DFT results

[r2SCAN+rVV10] Ca4BiSbO [I4mm], (101)-oriented surface, top layer Ca, then Sb, from the bulk band edges: ionization energy = 3.24 eV
[r²SCAN] Ti3Rh5 [Pbam], (201)-oriented surface, top layer TiRh, then Rh: isotropic surface stress f (tensile positive) = 2.8 N/m